Calculations on the C15 MgCu2 (111)/fcc Pt (111) interface with r2SCAN+rVV10 yield a work of separation of 4.43 J/m², a shortest distance across of 2.57 Å and a contact potential of -1.79 eV.
With r2SCAN+rVV10, we obtain for the cubic Mo3Ge (100)/cubic C (100) interface (remark: this method failed a lab check: work of separation) a work of separation of 4.37 J/m².
With r2SCAN+rVV10, we obtain for the tetragonal Ga2AsP (100) [zincblende (110)]/orthorhombic InGaN2 (100) [wurtzite (11-20)] interface a work of separation of 1.27 J/m², a shortest distance across of 1.78 Å and an interface dipole of 0.638 eV.
With r2SCAN+rVV10, we obtain for the cubic Ni3Ge (100)/cubic CsPbF3 (100) interface, coincidence cell 2 (remark: this method failed a lab check: work of separation) a work of separation of 0.712 J/m².